First-principles data

RPBE run on Ru at the (221)[1-10] Σ9 STGB of fcc Rh, 1.15 solute atoms per nm² (remark: the same calculation in r2SCAN missed its lab check) finished: E_seg at the most stable site (reference: most stable site in bulk Rh, negative = bound) = -0.05 eV
r²SCAN run on Cl migration along the N-terminated Rh(111)/TiN(111) coincidence interface, matched at 16:13 surface cells, rotated by 13.9°, TiN strained by -0.4% and -0.4% (remark: this method missed its lab check; an idealized interface) finished: ΔE_seg (reference: most stable solute site in bulk Rh, negative = segregation favored) = -1.53 eV